Simulation summary

Calculations on Sc substituting for Hf (Sc_Hf) in orthorhombic HfZr3Bi4 (No. 59) (1-in-4 replacement) with DFT-PBEsol yield a ΔE_sub of -0.68 eV.
With PET-OMat-S (machine-learned potential), we obtain for Ag substituting for Pt (Ag_Pt) in rhombohedral Sc4Pt2PdCu (No. 166) (1-in-8 replacement) a ΔE_sub of 2.07 eV.